When Ba$_2$Sr$_2$CuAsS$_3$ [P6$_3$/mmc] is calculated with DFT-HSE06, the calculated E$_g$^dir is 1.65 eV and the calculated band gap with SOC is 0.81 eV. Measurements on CdTe (β, F-43m) find a band gap of 1.44 eV (300 K). When CdTe [Pbca] is calculated with r2SCAN+rVV10, the calculated E$_g$^dir is 1.29 eV. We ran DFT-HSE06 on ThTeS [Pnma] and found that its calculated E$_g$^dir is 0.77 eV and its calculated band gap with SOC is 0.52 eV. When hexagonal Bi$_2$Ge$_2$Te$_5$ is calculated with DFT-HSE06, the calculated E$_g$^dir is 1.03 eV and the calculated band gap with SOC is 0.12 eV. We ran DFT-HSE06 on YCu$_2$ScTeSe$_3$ [P6$_3$mc] and found that its calculated E$_g$^dir is 1.89 eV, its calculated band gap with SOC is 1.11 eV, its density is 5.46 g/cm^3 and its energy relative to the most stable decomposition products is 32 meV per atom. We ran DFT-r2SCAN on HfAs$_2$O$_5$ [C2/c] and found that its calculated E$_g$^dir is 3.91 eV and its calculated band gap with SOC is 3.87 eV. We ran DFT-HSE06 on BaSrLuSi2O2S4F3 [P-4m2] and found that its calculated E$_g$^dir is 4.11 eV and its calculated band gap with SOC is 4.09 eV. When LiBa$_3$LaTeO$_8$ [Cmcm] is calculated with DFT-HSE06, the calculated E$_g$^dir is 4.34 eV.